Simulation summary

YIn3AlN5 [Imm2]; HSE; transverse speed of sound in a polycrystal: 2.983 km/s; elastic Debye temperature: 406.1 K
Ag2TaNbO6 [R3]; GGA-PBEsol; calculated band gap: 1.71 eV
tetragonal Pb<sub>2</sub>Sn<sub>2</sub>SeS<sub>3</sub> [I4/mmm]; PET-MAD-S 1.6 (machine-learned potential); lowest optical phonon at the zone centre (negative if imaginary): -135.9 cm⁻¹
C2N2 [Pbca], -1% biaxial strain in the (001) plane; HSE06+D3; calculated band gap: 6.28 eV